r2SCAN meta-GGA run on hafnium nickel silicide Hf3NiSi3 in C2/m finished: electric field gradient Vzz at Ni = 2.33 ×10²¹ V/m², EFG asymmetry parameter η at the Ni site = 0.44, magnitude of CQ(Ni) = 9.12 MHz, highest Ni NQR frequency = 4.70 MHz